Na₄LiSbO₅ in Cm was studied in HSE06, where its excess enthalpy over a mechanical mixture of C2/m Li₅SbO₅ and C2/m Na₅SbO₅ equals 34.41 meV/atom.